First-principles data

At the hybrid DFT (HSE06) level, KCoO2 (space group P4/nmm) (+1% biaxial strain in the (001) plane) (remark: not the ground state) shows an a-axis length of 3.844 Å, a lattice parameter c of 7.936 Å, a theoretical density of 3.683 g cm⁻³, an average nearest-neighbour interatomic distance of 2.056 Å, a shortest O–X distance (X in the first shell) of 1.719 Å and a longest O–neighbour distance in the first coordination sphere of 2.054 Å. Experimentally, unstrained KCoO2 (tetragonal, P4/nmm) has a = 3.81, c = 7.91 Å (powder diffraction) and a density of 3.65 g/cm³ (powder, directly measured, not X-ray density). At the DFT (PBEsol) level, Na2CdGeS4 (space group I-42m) shows a one-third of the trace of the high-frequency dielectric tensor of 5.655, a mean long-wavelength refractive index of 2.378 and a birefringence (ne − no) of 0.312.